Q: What does DFT-r2SCAN give for Mg$_3$ZrTi$_2$Pd$_6$ in Immm, orthorhombic?
A: The mean distance from Ti to its 8 nearest neighbours is 2.732 Å.

Q: What does DFT-r2SCAN give for HfTiFe10 in C2/m (remark: doubtful)?
A: The mean distance from Ti to its 8 nearest neighbours is 2.551 Å and the mean distance from Hf to its 8 nearest neighbours is 2.611 Å.

Task: estimate the DFT-r2SCAN result for Nb$_4$Ta$_3$TiSi$_4$ in C2/m, monoclinic.
Answer: mean distance from Ti to its 8 nearest neighbours 2.645 Å and mean distance from Ta to its 8 nearest neighbours 2.672 Å

Q: What does DFT-r2SCAN give for Nb$_4$TaTi$_3$Si$_4$ in C2/m, monoclinic?
A: The mean distance from Ti to its 8 nearest neighbours is 2.619 Å and the mean distance from Ta to its 8 nearest neighbours is 2.632 Å.

Q: What does DFT-PBEsol give for Ta$_4$W$_4$TiRu in P$\bar{1}$, triclinic?
A: The mean distance from Ti to its 8 nearest neighbours is 2.774 Å.

Task: estimate the DFT-r2SCAN result for TaTi$_2$Mo$_9$ in Immm, orthorhombic.
Answer: mean distance from Ti to its 8 nearest neighbours 2.732 Å